First-principles data

- 4H-SiC in P63mc, Mg on Si's site next to Mg on Si's site, 4H polytype, charge +1, spin 5/2, on the hexagonal site of Si and the quasi-cubic site of Si, about Cs symmetry, nucleus: C with 3 Si at 1.85 Å and 1 Mg at 2.11 Å, 3.24 Å from the atom with the most spin: r2SCAN on HSE06 geometries (remark: in a test radical the isotropic part was over 25% off the all-electron value) isotropic ¹³C hyperfine coupling a 11.6 MHz, axial ¹³C hyperfine coupling b (A∥ = a + 2b) 6.87 MHz
- C in Fd-3m, #227, substitutional beryllium atom, charge +1, spin 3/2, about Td symmetry, nucleus: C with 4 C at 1.53 to 1.54 Å, 5.05 Å from the atom with the most spin, mean of 12 alike: HSE06 isotropic ¹³C hyperfine coupling a 0.54 MHz, axial ¹³C hyperfine coupling b (A∥ = a + 2b) 0.55 MHz, net spin on the atom (in its Voronoi cell) 0.009 electrons, net p spin on the atom (in its PAW sphere) 0.007 electrons